First-principles data

Formula & Space group & Method & Calculated E$_g$ [eV] \\
\hline
As1 Cd1 P1 Si1 & I2$_1$2$_1$2$_1$ & r2SCANh & 1.96 \\